Calculated properties

When the Hf-C pair (Hf<sub>Al</sub>–C<sub>O</sub>) in corundum (aluminum(III) oxide) (charge 0, spin 1/2, about C1 symmetry, nucleus: O with 4 Al at 1.87 to 1.94 Å, 2.83 Å from the atom with the most spin) is calculated with HSE06 hybrid DFT, the isotropic part of the ¹⁷O hyperfine tensor is -5.47 MHz, the ¹⁷O anisotropic hfi parameter (A∥ − a)/2 is -2.04 MHz, the Voronoi spin population of the atom is 0.011 electrons, the PAW-sphere s spin population of the atom is 0.001 electrons and the site-projected net spin of p character (PAW sphere) is 0.008 electrons. When a native Zr interstitial in monoclinic zirconium(IV) oxide (space group No. 14) (μ<sub>tot</sub>(q = +4) = 0 μB, μ<sub>tot</sub>(q = +3) = 1 μB) is calculated with HISS (remark: an unsure charge correction; the host also self-traps holes; such barriers missed their lab check, and real ones can be far lower), the height of the crossing point above the initial-state minimum in the configuration coordinate diagram, hole capture at q = +3 is 2.19 eV and the ΔE<sub>b</sub> for h⁺ capture (Marcus), initial charge state +3 is 1.86 eV. We ran r²SCAN ΔSCF on an O atom (neighbours Zn at 1.93 Å (which has 4 O), Zn at 1.94 Å (3 O), Zn at 2.15 Å (4 O), In at 2.22 Å (5 O); 2.66 Å from the defect) at an O vacancy holding one H (charge +1; as H on metal; the missing O was bonded to 1 In and 3 Zn; nearest metals In at 1.8 Å, Zn at 2.1 Å, Zn at 2.3 Å, Zn at 3.1 Å and Zn at 3.3 Å) in In-Zn-O in the amorphous phase (In:Zn at. ratio 1:1) (remark: not checked against measurements; a learned potential made the glass; includes a lasting rearrangement of the glass; without the cell's charged background, about 0.2 eV higher per unit of positive charge) and found that its E<sub>B</sub>(O 1s) − ⟨E<sub>B</sub>(O 1s, defect-free film)⟩ is 0.15 eV. When a surface Zn atom (bonded to 4 O, and to Cl of the adsorbate; 1.2 Å below the adsorbate-free surface's top heavy atom; one of 2 alike) beside reacted Cl2 (split into Cl (on Zn) and Cl (on O and Zn)) on hydroxylated wurtzite ZnO(0001), with 5.6 bridging OH per nm² (coverage 0.92 per nm²) is calculated with r²SCAN+rVV10 (remark: the slab has an unscreened polarization field; other products may be lower), the shortest Zn–O bond length is 1.99 Å, the largest bonded Zn–O distance is 2.21 Å and the Zn–Cl bond length to the adsorbate is 2.50 Å. We ran r2SCAN meta-GGA on an O atom (bonded to 3 In; to 3 In and 1 Zn without the defect; 2.40 Å from the defect) at an O vacancy (charge +2; the missing O was bonded to 4 In; nearest metals In at 2.3 Å, In at 2.4 Å, In at 2.5 Å, In at 2.8 Å and Zn at 3.4 Å) in In-Zn-O in the amorphous phase (In:Zn at. ratio 2:1) (remark: such values missed their lab check; a learned potential made the glass) and found that its electric quadrupole coupling constant C_Q of the O-17 nucleus is 4.79 MHz and its EFG asymmetry parameter η is 0.88. When a suspended (001)-oriented film, 1.82 nm in thickness, of hafnium disilicide (space group No. 63) (10-layer slab) is calculated with RPBE on rescaled r²SCAN geometries, the density of states at the Fermi level is 0.266 states/(eV atom). When near-interfacial F_i defect in an a-Al<sub>2</sub>O<sub>3</sub>/a-InGaZn<sub>4</sub>O<sub>7</sub> stack (in amorphous InGaZn<sub>4</sub>O<sub>7</sub>, 7.0 Å from interface 1, coordinated by 1 In and 1 Zn in charge state +1 and by 1 In and 1 Zn in charge state -1) is calculated with HSE06 hybrid DFT (remark: one site in one model; a metastable level; the glass itself may hold the carrier; involves a charge at which the stack's own anions bond to each other; this method missed its lab check), the +1/0 CTL referenced to the VBM of amorphous InGaZn<sub>4</sub>O<sub>7</sub> is 1.67 eV, the energy from the +1/0 transition level up to the amorphous InGaZn<sub>4</sub>O<sub>7</sub> CBM is 0.81 eV, the +1/0 CTL referenced to the VBM of amorphous Al<sub>2</sub>O<sub>3</sub> is 1.32 eV and the energy from the +1/0 transition level up to the amorphous Al<sub>2</sub>O<sub>3</sub> CBM is 4.12 eV. We ran r²SCAN ΔSCF on r²SCAN+rVV10 geometries on a surface Hf atom (bonded to 6 O, and to O of the adsorbate; 3.1 Å below the adsorbate-free surface's top heavy atom) beside the adsorbed product of the step O-H* + AlMe2(OiPr) → O-AlMe(OiPr)* + CH4 on amorphous HfO<sub>2</sub> with a surface OH density of 6.7 nm⁻² (adsorption density 0.84 nm⁻²) (remark: its lab check passed, but had no case like this; one small patch, and a learned potential made the glass; the product may have lower forms; less sure for a transition metal in a compound) and found that its hafnium 4f7/2 core-electron binding energy shift (ΔCEBE) from the same level in the substrate is 0.57 eV, its initial-state contribution to the substrate-referenced hafnium 4f7/2 binding-energy shift is 0.49 eV and its final-state contribution to the Hf 4f7/2 core-level shift relative to the substrate peak is 0.08 eV. When an O atom (in C10H10O3Sc; bonded to 2 O) of the adsorbed product of the step O-Sc(C5H5)2* + O3 → O-Sc(C5H5)(C5H5O3)* (earlier: ScCp3 binds at O-H and loses Cp as CpH) on α-cristobalite SiO2(101) with 4.9 single silanols per nm² (coverage 0.61 per nm²) is calculated with r²SCAN ΔSCF on r²SCAN+rVV10 geometries (remark: not checked against measurements; the product may have lower forms), the initial-state part of the O 1s shift (relative to O bonded to 2 O in gaseous O3) is -4.82 eV. When non-polar orthorhombic Hf<sub>0.5</sub>Zr<sub>0.5</sub>O<sub>2</sub> (space group Pbcn) co-doped with 3.12 cat.% Mg and 6.25 cat.% Ta (0 GPa, Zr<sub>15</sub>Hf<sub>14</sub>Ta<sub>2</sub>MgO<sub>64</sub> quasirandom supercell, single configuration) is calculated with r²SCAN+rVV10 (remark: not checked against measurements), the energy above the polar orthorhombic phase (Pca2_1) is 70.4 meV per formula unit. We ran optB88-vdW//rev-vdW-DF2 on the elementary step TaBr<sub>5</sub>* → TaBr<sub>4</sub>* + Br* on the Si termination of TaSi<sub>2</sub>(10-12) at 7.9 nm⁻² Cl precoverage (slab area 1.53 × 10⁻¹⁴ cm² per cell) (remark: the same calculation in rev-vdW-DF2 missed its lab check on clean surfaces' barriers; the surface itself rearranges; counts from the reactant's rearranged layer; the top may be too high, as its layer is in a higher form than the reactant's; may include a further rebuilding of the surface) and found that its transition-state energy referenced to the vapor-phase reactant is 0.45 eV. We ran optB86b-vdW on r²SCAN geometries on vacancy-assisted Os migration in rhodium monosilicide (space group No. 62) (Rh-substitutional, in a pair with V_Rh, axes chosen so that c > a > b) (remark: not checked against measurements) and found that its vacancy–solute binding energy, positive for attraction is 0.20 eV. When the Sc-N pair (Sc<sub>Hf</sub>–N<sub>O</sub>) in ordered Hf<sub>0.5</sub>Zr<sub>0.5</sub>O<sub>2</sub> (space group No. 7) (ferroelectric orthorhombic phase with alternating (001) planes of Hf and Zr, q = 0, at the O site neighboring 2 Hf at 2.04–2.13 Å and 1 Zr at 2.17 Å) is calculated with r2SCAN meta-GGA (remark: such values missed their lab check, which had only other elements), the Zr 3d XPS binding energy shift from the pristine host (initial-state approximation, one atom 2.7 Å away from the defect center) is -0.05 eV, the Hf 4f XPS binding energy shift from the pristine host (initial-state approximation, one atom 3.0 Å away from the defect center) is -0.15 eV and the Zr 3d XPS binding energy shift from the pristine host (initial-state approximation, one atom 3.3 Å away from the defect center) is -0.14 eV. We ran r2SCAN meta-GGA on an O atom (bonded to 2 In and 1 Ga; 2.90 Å from the defect) at an O vacancy (charge 0; the missing O was bonded to 2 In and 2 Ga; nearest metals In at 2.0 Å, Ga at 2.0 Å, Ga at 2.4 Å, In at 2.9 Å and In at 3.4 Å) in In-Ga-O in the amorphous phase (In:Ga at. ratio 1:1) (remark: such values missed their lab check; a learned potential made the glass; the sign means little, as η is near 1) and found that its electric quadrupole coupling constant C_Q of the O-17 nucleus is 5.24 MHz and its EFG asymmetry parameter η is 0.90. We ran LAK on r²SCAN geometries on an In atom (bonded to 6 O; 2.71 Å from the defect) at interstitial H (charge +1; as a hydroxyl; nearest metals In at 2.6 Å, In at 2.7 Å, In at 2.7 Å, Ga at 2.8 Å and In at 3.0 Å) in amorphous In-Ga-Zn oxide (In:Ga:Zn = 3:2:1) (remark: such values missed their lab check, which had only other elements; a learned potential made the glass; the sign means little, as η is near 1) and found that its ¹¹⁵In quadrupolar coupling constant C_Q is -205 MHz. We ran harmonic transition-state theory on RPBE//rev-vdW-DF2 on the reaction SiH3SiH2SiH2* → SiH2SiH2* + SiH3* on Sc/Si-terminated ScSi(010) (axes c < a < b) and found that its base-10 logarithm of the per-site reverse rate constant in s⁻¹ at 300 °C and unit coverages is 1.8. We ran DFT (PBEsol) on grain boundary diffusion of Cl along the Σ5 (310)[001] symmetric tilt grain boundary in fcc Rh (remark: the same calculation in r2SCAN missed its lab check; may depend on the cell's width) and found that its Q = E<sub>f</sub> + E<sub>m</sub> along [001] (E<sub>f</sub> = 0 if no defect must form) is 1.48 eV, its minimum activation energy over directions, referenced to bulk diffusion is -1.81 eV and its ΔQ + E<sub>seg</sub> for the direction of lowest activation energy, with ΔQ = Q<sub>gb</sub> − Q<sub>bulk</sub> is -3.34 eV. We ran harmonic transition-state theory on optB88-vdW//rev-vdW-DF2 on the C54-TiSi<sub>2</sub>(111) surface step Si<sub>2</sub>Cl<sub>6</sub>(a) → SiCl<sub>2</sub>SiCl<sub>3</sub>(a) + Cl(a) (Si-terminated, 1.7 C<sub>6</sub>H<sub>6</sub>/nm² preadsorbed) (slab area 1.82 × 10⁻¹⁴ cm² per cell) (remark: the same calculation in rev-vdW-DF2 missed its lab check on clean surfaces' barriers; may be too fast, as any rise to the separated fragments isn't counted) and found that its log10 of the forward rate coefficient in s⁻¹ at 200 °C is 8.5, its log10 of the forward rate coefficient in s⁻¹ at 300 °C is 9.1, its log10 of the forward rate coefficient in s⁻¹ at 400 °C is 9.6 and its log₁₀ of the reaction probability per gas-surface collision at 300 °C, without blocking by the layer is -0.2. We ran RPBE on the vacancy-C pair (V<sub>Al</sub>–C<sub>i</sub>) in intermetallic Cu<sub>3</sub>Al (space group No. 59) (in the setting with a < b) (remark: not checked against measurements; a lower pair with a displaced host atom isn't counted; only metastable, as the same atoms are lower as a pair) and found that its defect formation energy relative to the lowest-energy C site at the Cu-rich limit where a native defect becomes spontaneous is 1.16 eV, its defect formation energy relative to the lowest-energy C site at the Al-rich limit where a native defect becomes spontaneous is 1.64 eV and its defect formation energy relative to the lowest-energy C site, with chemical potentials halfway between their extremes is 1.40 eV. We ran DFT-LDA on polar orthorhombic HfO<sub>2</sub> (space group 29) with cation-site La at 12.5% and compensating O vacancies on 3.12% of the O sublattice ((001) film, biaxial strain ε = +2%, one Hf<sub>28</sub>La<sub>4</sub>O<sub>62</sub> quasirandom cell, lowest-lying unconstrained +P to −P path found, 32 f.u.) (remark: not checked against measurements; the polar phase is strongly distorted) and found that its ferroelectric switching energy barrier is 91.5 meV per formula unit. We ran ωB97M-V/C-PCM//B3LYP-D4 on the solution-phase oxidation by ClO⁻ of the Si–Si linkage in SiH(SiH<sub>3</sub>)(OH)–SiH<sub>3</sub> (a cluster mimicking silicon, with water as solvent) (concerted oxidation with 3 additional explicit waters, etchant concentration 1 mol L⁻¹) (remark: this method missed its lab check; only the oxidant's O transfer was searched, and its Cl transfer may be much faster) and found that its effective activation Gibbs energy at 25 °C (maximum rise above the lowest preceding minimum, reactants included) is 35.8 kJ mol⁻¹ and its log₁₀(k<sub>TST</sub>/s⁻¹) per bond (25 °C, [etchant] = 1 M) is 6.5. We ran r²SCAN + T-matrix and Boltzmann transport on a Ce atom occupying a Zn lattice site in IGZO (space group No. 160) (modeled as ordered, 1 x 10^20 defects per cm^3 of charge +2, ignoring phonon scattering by free carriers, mean over all directions) (remark: this method missed its lab check on dopants that give free carriers; the defect's scattering is probably a little low; the real, disordered material conducts heat much less well) and found that its 300 K lattice thermal conductivity with phonon MFPs boundary-limited to 20 nm is 4.60 W/m-K, its 300 K lattice thermal conductivity with phonon MFPs boundary-limited to 100 nm is 6.85 W/m-K and its 300 K lattice thermal conductivity with phonon MFPs boundary-limited to 1000 nm is 9.71 W/m-K. We ran r²SCAN+rVV10 on rescaled rev-vdW-DF2 geometries on inward diffusion of H at the Ru(10-11) surface (the most weakly bound atom of an adsorbed layer of 15.1 H atoms/nm² (10 per cell), with the others left on the surface, from its most stable site up to 2.15 Å deep to that 2.15 to 4.3 Å deep) (remark: not checked against measurements; not the effective barrier, as the route passes a lower minimum that would trap the atom) and found that its energy of the saddle point relative to the starting site, without zero-point energy is 0.52 eV. When the F-vacancy pair (F<sub>i</sub>–V<sub>Ge</sub>) in diamond-cubic germanium (at the measured lattice, charge 0, spin 1/2, about Cs symmetry, nucleus: Ge with 3 Ge at 2.46 to 2.57 Å and 1 F at 2.82 Å, 3.75 Å from the atom with the most spin, mean of 2 alike) is calculated with r²SCAN on HSE06 geometries (remark: sensitive to the k-mesh; rough, as it's sensitive to the k-mesh; the isotropic part lacks core polarization), the a<sub>iso</sub>(⁷³Ge) is -20.6 MHz and the anisotropic ⁷³Ge hyperfine coupling constant b (A∥ = a + 2b) is 0.62 MHz. When polar orthorhombic (Pca21) HfO2 with Gd on 6.25% of the cation sites and compensating vacancies on 1.56% of the O sites ((001) film at -2% biaxial strain, one quasi-random Hf30Gd2O63 cell, uniform polarization reversal with oxygen crossing the cation planes, through Pbcm) is calculated with r2SCAN meta-GGA (remark: not checked against measurements), the ferroelectric switching energy barrier is 152.8 meV per formula unit, the total energy change on polarization reversal with the dopant configuration frozen is 3.3 meV per formula unit and the P<sub>sp</sub> (half the switching charge along c) is 67.1 μC/cm². When the reaction SiI2CH2CHCH2* → CH2CHCH2* + SiI2* on Ni/Si-terminated NiSi(010) (axes b < a < c) is calculated with optB88-vdW//rev-vdW-DF2 (remark: the same calculation in rev-vdW-DF2 missed its lab check; further bonds break past the saddle), the reaction barrier measured from the adsorbed reactant is 1.49 eV. When MoO(OH)Cl<sub>2</sub>* → MoO<sub>2</sub>Cl<sub>2</sub>* + H* on the Mo/Si-terminated (110) surface of tetragonal MoSi<sub>2</sub> is calculated with RPBE//rev-vdW-DF2 (remark: this method puts whole depositions too far uphill), the energy change of the surface reaction, each species adsorbed on its own is 0.00 eV. When 2H-WS<sub>2</sub> (P63/mmc) with 6.25% of the S atoms replaced by Sb (2.3×10²¹ cm⁻³) (bulk layered material, ordered neutral dopants, lattice constants fixed at pristine r2SCAN+rVV10 values, SOC neglected) is calculated with r²SCAN on r²SCAN+rVV10 geometries (remark: not checked against measurements; its carriers are neither clearly free nor bound), the theoretical E<sub>g</sub>(doped) − E<sub>g</sub>(undoped), taken between host-like band edges is -0.160 eV. When a Si dangling bond (backed by two Si and one O) with added F (charge 0; 0.1 Å into the amorphous SiO2 from the Si/SiO2 interface at the channel's lower face; nearest its centre are F at 0.8 Å, Si at 0.8 Å and O at 2.0 Å) in a stack of HfO<sub>2</sub>/SiO<sub>2</sub>/(001) Si heterostructure is calculated with PBEsol on HSE06 geometries (remark: atoms' shifts narrowly missed their lab check; one small model of the interface), the initial-state shift in the 2p binding energy of one silicon atom caused by the defect centered 3.9 Å away is 0.02 eV, the initial-state shift in the 1s binding energy of one oxygen atom caused by the defect centered 4.0 Å away is -0.01 eV, the mean initial-state Si 2p core-electron binding energy shift (ΔCEBE) induced by the defect on 2 atoms lying 4.1 Å from its centre is 0.02 eV, the initial-state shift in the 1s binding energy of one oxygen atom caused by the defect centered 4.1 Å away is 0.01 eV, the initial-state shift in the 2p binding energy of one silicon atom caused by the defect centered 4.2 Å away is 0.01 eV and the defect-induced initial-state Si 2p binding-energy shift for one atom 4.3 Å from the defect center (lower-valued of 2 site types at that distance) is -0.05 eV. We ran HSE06 hybrid DFT on an Ir atom occupying a Ga lattice site in ordered Ga<sub>0.75</sub>Al<sub>0.25</sub>P (space group No. 215) (chemically ordered alloy) (remark: spin-orbit coupling matters here, and is left out; less sure for a partly filled d or f shell; a charge may not be stable) and found that its (-/2-) level relative to the valence band maximum is 2.11 eV and its (-/2-) level's depth below the conduction band minimum is 0.18 eV. We ran HSE06 hybrid DFT on the vacancy-Zn pair (V<sub>Al</sub>–Zn<sub>Al</sub>) in wurtzite aluminium nitride (charge 0, spin 1, about Cs symmetry, nucleus: Al with 4 N at 1.87 to 1.88 Å, 3.82 Å from the atom with the most spin, mean of 2 alike) (remark: the ground state is unsure; may be spin-contaminated; the isotropic part lacks core polarization) and found that its smallest-magnitude principal value of the ²⁷Al hyperfine tensor is -12.8 MHz, its intermediate-magnitude principal value of the ²⁷Al hyperfine tensor is -14.4 MHz and its ²⁷Al principal hyperfine constant A<sub>ii</sub> (largest in magnitude) is -15.2 MHz. We ran r²SCAN ΔSCF on an O atom (of a hydroxyl; neighbours Zn at 2.02 Å (which has 4 O), Zn at 2.06 Å (5 O), Zn at 2.06 Å (4 O); H at 0.975 Å; 0.97 Å from the defect) at interstitial H (charge +1; as a hydroxyl; nearest metals Zn at 2.4 Å, Zn at 2.4 Å, Zn at 2.5 Å, Zn at 2.6 Å and Zn at 2.8 Å) in Ga-Zn-O in the amorphous phase (Ga:Zn at. ratio 1:5) (remark: a learned potential made the glass; includes a lasting rearrangement of the glass; without the cell's charged background, about 0.2 eV higher per unit of positive charge) and found that its E<sub>B</sub>(O 1s) − ⟨E<sub>B</sub>(O 1s, defect-free film)⟩ is 1.58 eV.